{"formula": "rhombohedral bismuth ferrite", "sg": "R3c", "case": "neutral F in an interstitial position, calculated in a cell of 30 atoms", "xc": "GGA-PBE", "M_tot per cell [Bohr magnetons]": 0.997, "largest local magnetic moment (spin contribution) [Bohr magnetons]": 3.747}
{"formula": "rock salt cesium chloride", "sg": "Fm-3m", "case": "S dopant on a Cl site, 1 in every 16 substituted", "xc": "r²SCAN", "M_tot per cell [Bohr magnetons]": 0.998, "largest local magnetic moment (spin contribution) [Bohr magnetons]": 0.523}
{"formula": "wurtzite aluminum phosphide", "case": "neutral Al vacancy, calculated in a cell of 36 atoms", "xc": "LDA", "remark": "doubtful: the moment doesn't fit the electron count, so bands are partly filled on this k-mesh", "M_tot per cell [Bohr magnetons]": 1.481, "largest local magnetic moment (spin contribution) [Bohr magnetons]": 0.544}
{"formula": "scheelite-type LuVO4", "sg": "I41/a", "case": "neutral O vacancy, 24-atom cell", "xc": "AM05", "M_tot per cell [Bohr magnetons]": 1.998, "largest local magnetic moment (spin contribution) [Bohr magnetons]": 1.425}
{"formula": "MgI2O6", "sg": "P2_1", "case": "F dopant on an O site (site 1 of 6), 8.33% F doping", "xc": "GGA-PBEsol", "M_tot per cell [Bohr magnetons]": 1, "largest local magnetic moment (spin contribution) [Bohr magnetons]": 0.153}
{"formula": "InGaS2", "sg": "P-6m2", "case": "P dopant on a S site (next to 3 Ga), 6.25% P doping", "xc": "PBE+D3(BJ)", "remark": "doubtful: the moment doesn't fit the electron count, so bands are partly filled on this k-mesh", "M_tot per cell [Bohr magnetons]": 0.563, "largest local magnetic moment (spin contribution) [Bohr magnetons]": 0.098}
{"formula": "Mg5ZnO6", "sg": "P2/m", "case": "N dopant on an O site (site 1 of 4), 1 in every 12 substituted", "xc": "GGA-PBE", "remark": "doubtful", "M_tot per cell [Bohr magnetons]": 1}
{"formula": "lithium iron(II) chloride", "sg": "Cmmm", "case": "neutral Li vacancy, calculated in a cell of 28 atoms", "xc": "GGA-PBE", "M_tot per cell [Bohr magnetons]": 17, "largest local magnetic moment (spin contribution) [Bohr magnetons]": 3.684}